DFT results

Br2 Cl4 Pt1 Ra1 [C2, No. 5]; HSE06 hybrid DFT; energy of mixing ΔE<sub>mix</sub> (reference states: RaPtCl<sub>6</sub> and RaPtBr<sub>6</sub>, both in space group R-3m) 5.009 meV/atom